Calculated properties

WSbBr in P-6m2, #187 / vdW-DF / density of states N(E) averaged over approximately EF ± 0.2 eV 0.749 states/eV per atom
Au2BiCl in R3m, #160 / GGA-PBEsol / formation energy per atom 0.12 eV per atom
Fe8PtNi3 in P-3m1, #164, uniaxial strain ∥ [0001]: +1.5% / EAM (force field) / volume per atom 11.8 Å³ per atom
Al4Se3S in P3m1, #156, (0001) biaxial strain, ε = -1.5% / PET-OMAD-S+D3(BJ) (machine-learned potential) / strain energy Es 3.927 meV atom⁻¹ / mean in-plane normal stress in the tension-positive convention -1.919 GPa
GeSb2STe3, 2D sheet, uniaxial ΔL/L0 = +3% along the in-plane direction orthogonal to a shortest lattice vector / r²SCAN / strain energy Es 3.143 meV atom⁻¹ / uniaxial stress (tension positive) 1.653 N/m
ZrSnS4, 2D sheet / rVV10 / calculated direct gap Eg,dir 0.774 eV
TaNb2N3 in P-6m2, #187 / PET-OMat-S (machine-learned potential) / volume per atom 11.1 Å³ per atom
Pb2ZrTiO6 in Amm2, #38, uniaxial strain ∥ [100]: +2% / PBE0 / calculated VBM–CBM gap 3.98 eV